When the Mo-Pt-Pd compound MoPtPd (space group No. 44) is calculated with PBEsol, the theoretical bandgap energy is 0.00 eV.

We ran WC on the (001) surface of IrSbP (space group P21/c) (8.6 Å film) and found that its work function is 4.75 eV.

We ran r²SCAN+rVV10 on TaMnFeSn (space group F-43m) (remark: doubtful) and found that its average electron effective mass is 1.51 m_0.

When neutral Cu at an interstitial site in B4P3As (space group No. 38) (supercell of 32 atoms) is calculated with r2SCAN, the maximum displacement of a host atom from its unrelaxed position is 0.108 Å.

When neutral interstitial Ru in Ru3Pd2Ni3Ge8 (ruthenium palladium nickel germanide) (space group No. 6) (supercell of 32 atoms) is calculated with r²SCAN+rVV10, the electronic density of states near the Fermi level (within about 0.4 eV) is 0.344 states/eV per atom.

When the (11-20) surface of Al2PSb (space group R3m) (10.3 Å film) is calculated with LDA, the theoretical bandgap energy is 0.50 eV.

When Ta substituting for Mo (next to 6 S) in Mo3ReS6Se2 (space group Imm2) (1 in 6) is calculated with rVV10, the energy of substitution is -1.89 eV.

When a (110) surface slab of Ag-Cu compound AgCu3 (slab thickness ca. 8 Å, Miller indices {100} referred to the underlying cubic lattice) is calculated with rev-vdW-DF2 (remark: doubtful), the electronic density of states near the Fermi level (within about 0.2 eV) is 0.354 states/eV per atom.

When Nb3CN2 (space group No. 155) is calculated with r2SCAN, the electronic density of states near the Fermi level (within about 0.4 eV) is 0.352 states/eV per atom.

When MnPdPtO6 (manganese palladium platinum oxide) (space group No. 149) is calculated with rev-vdW-DF2, the bulk elastic modulus is 72 GPa.

When Ba4Ge2O (space group P21/m) is calculated with r2SCAN, the E_f is -1.18 eV/atom.

When the (110) surface of SrV3O8 (space group C2/m) (4.7 Å film) is calculated with HISS, the valence band maximum below the vacuum level is 8.95 eV.

When a (110) film of Ti6C5 (about 9 Å thick, with Zr for the outermost Ti) is calculated with HISS, the theoretical bandgap energy is 0.00 eV.

We ran r²SCAN+SOC on the (010) surface of Pt3Si (space group C2/m) (3.9 Å film) and found that its electronic density of states near the Fermi level (within about 0.2 eV) is 0.622 states/eV per atom.

When a (100)-oriented surface of CuTa2O6 (copper tantalum oxide) (space group No. 44) (slab thickness = 8.5 Å) is calculated with HSE06, the surface energy per unit area is 0.98 J/m2.

We ran HISS on the (110) surface of YScAuAg (space group F-43m) (4.9 Å film) and found that its work function is 3.45 eV.

When the (100) surface of Hf2Ir (space group I4/mmm) (8.1 Å film) is calculated with r2SCAN, the work function is 3.82 eV.

When BiSb3Se6 (010) (space group No. 11) (slab thickness = 8.0 Å) is calculated with HSE06, the E_vac − E_CBM is 4.00 eV.

When a neutral Si vacancy in CeRuSiH (space group P4/nmm) (32-atom cell, from the pure elements) is calculated with N12 (remark: doubtful: it includes the strain energy of another functional's geometry), the formation energy E_f is 4.44 eV.

When FeCo4Pd3B8 (iron cobalt palladium boride) (space group No. 1) is calculated with PET-OMat-S (machine-learned potential), the bulk elastic modulus is 261 GPa.

When Bi2MnMgS4Cl2 (010) (space group No. 12) (slab thickness = 3.8 Å) is calculated with r²SCAN+rVV10 (remark: not the ground state), the max. atomic spin moment m_s is 4.452 μ_B.

We ran r²SCAN+D3(BJ)-ATM on neutral H at an interstitial site in Sc4CSb2 (space group No. 139) (supercell size: 35 atoms, reference: pure elements) and found that its formation energy E_f is 0.27 eV.

When a Sb-on-Ge substitution (site 2 of 9) in Ge9Si5 (space group No. 8) (sublattice concentration 1/27) is calculated with LAK, the theoretical largest energy gap near the Fermi level is 0.984 eV and the theoretical gap between the highest occupied and lowest unoccupied levels is 0.000 eV.

When Fe substituting for Cu in Au3Cu (space group Pm-3m) (1 in 8) is calculated with HSE06, the energy of substitution is 0.65 eV.